Q: What does r²SCAN give for Ti2CH [R-3m]?
A: The ΔHf is -0.77 eV/atom.

Task: estimate the r²SCAN result for Tl3BO3 [P63/m].
Answer: shear modulus 13 GPa and tensile modulus 33 GPa